Computed values

We ran diffusion Monte Carlo on cohesion (with LDA's fixed nodes, against r²SCAN) on calcium fluosilicate [#148] and found that its DMC correction to E$_{coh}$ is 0.02 eV per atom.